Calculations on the point defect Ge_{N} in wurtzite GaN (charge +2, spin 3/2, about C3v symmetry, nucleus: Ga with 3 N at 1.90 Å and 1 Ge at 2.41 Å, 2.41 Å from the atom with the most spin) with HSE06 yield a quadrupole coupling eQVzz/h of ⁶⁹Ga of 58.4 MHz, a field-gradient asymmetry η of 0.00, a net spin on the atom (in its Voronoi cell) of 0.111 electrons, a net s spin on the atom (in its PAW sphere) of -0.008 electrons, a net p spin on the atom (in its PAW sphere) of 0.051 electrons and a net d spin on the atom (in its PAW sphere) of 0.030 electrons.